| formula | case | method | remark | result |
|---|---|---|---|---|
| pristine TiN(100) | reaction RuCpEt(CO)2 → Ru(C5H5)(CO)2* + Et* (RuCpEt(CO)2 = dicarbonyl(cyclopentadienyl)(ethyl)ruthenium) at a full inhibitor layer of acetylacetone (enol) (bound by Hacac → C5H7O2* + ½ H2; 3.4 per nm²), 10 Pa gas pressure, 1.78 nm² cell | transition-state theory on rev-vdW-DF2//r2SCAN+rVV10 | not checked against measurements; from a constrained structure, not a true saddle; its electronic state is in doubt; with estimated vibrations | log10 of the rate constant of the reaction from the adsorbed state in s⁻¹ (250 °C) -35.4 |
| bare amorphous HfO2 | Mo(CO)6 adsorbed, 1.19 nm² cell | transition-state theory on optB88-vdW//r2SCAN+rVV10 | not checked against measurements; one patch of a glass that a learned potential made | Arrhenius activation energy of molecular desorption (250 °C) 0.98 eV; log10 of the rate constant of molecular desorption in s⁻¹ (150 °C) 6.0; log10 of the rate constant of molecular desorption in s⁻¹ (250 °C) 8.2; log10 of the rate constant of molecular desorption in s⁻¹ (350 °C) 9.7; log10 of the rate constant of molecular desorption in s⁻¹ (450 °C) 10.8 |